DFT results

## C34H16 [P21/c, #14], -1.5% biaxial strain in the (001) plane
r2SCAN+rVV10 results
mean electron mass: 1.16 electron masses